Compound	System	Method	Remark	0 K thermochemical limit for the reaction [eV]
electron-induced fragmentation of a free Rh(NH2)(OAc)2 molecule into Rh(NH2)(OAc) + OAc⁺ + 2e⁻ with the ion in a rearranged structure	-	ωB97M-V//ωB97X-D3(BJ)	not checked against measurements	10.75
the gas-phase dissociative electron attachment e⁻ + TiCl(OEt) → TiCl + OEt⁻	-	CCSD(T)//ωB97X-D3(BJ)	not checked against measurements	3.47
SbO(OH) + O⁻ channel of DEA to gaseous SbO2(OH)	-	PBE0-D3(BJ)//ωB97X-D3(BJ)	not checked against measurements	0.75
Fe(CO) + Cl⁻ channel of DEA to gaseous FeCl(CO)	-	B2GP-PLYP-D3(BJ)//ωB97X-D3(BJ)	not checked against measurements; spin-contaminated; a ground state's spin is unsure	0.89
gas-phase dissociative electron attachment e⁻ + SiPh(OMe)3 → SiPh(OMe)2 + OCH3⁻	-	r2SCAN-D4//ωB97X-D3(BJ)	not checked against measurements	3.50
gas-phase dissociative electron attachment e⁻ + Si(O)Me → SiMe + O⁻	-	CCSD(T)//ωB97X-D3(BJ)	not checked against measurements	4.67
the gas-phase dissociative ionization e⁻ + HiPr-amd → CH3CHNHC(CH3)NCH(CH3)2 + CH3⁺ + 2 e⁻	parent molecule: N,N'-diisopropylacetamidine	B2GP-PLYP-D3(BJ)//ωB97X-D3(BJ)	this method's mean absolute error is over its lab check's limit	13.17
gas-phase dissociative ionization e⁻ + Nb(NtBu)H3 → NbH3 + NtBu⁺ (rearranged) + 2 e⁻	-	B2GP-PLYP-D3(BJ)//ωB97X-D3(BJ)	not checked against measurements; the double hybrid and the other functionals disagree; a structure keeps a stray imaginary mode	12.41